Calculated properties

Task: estimate the r2SCAN result for VMo [Cmmm].
Answer: modulus of rigidity 75 GPa and Young's modulus (Y) 203 GPa

Task: estimate the r2SCAN+rVV10 result for cristobalite-type BAsO4 [I-4].
Answer: calculated density 3.71 g/cm^3, energy relative to competing phases -52 meV atom⁻¹ and energy of cohesion 5.32 eV/atom
In experiments on BAsO4 (I-4), the density is 3.64 g/cm³.

Q: What does r2SCAN+rVV10 give for sodium tantalum nitride (NaTaN2) [R-3m, No. 166]?
A: The calculated density is 8.18 g/cm^3, the energy relative to competing phases is -174 meV atom⁻¹ and the energy of cohesion is 5.93 eV/atom.

Q: What does r2SCAN give for BeF48P16Pd3 [F-43m, No. 216]?
A: The calculated density is 2.55 g/cm^3, the energy relative to competing phases is 115 meV atom⁻¹, the energy of cohesion is 4.03 eV/atom and the density of states at the Fermi level is 0.22 per eV per atom.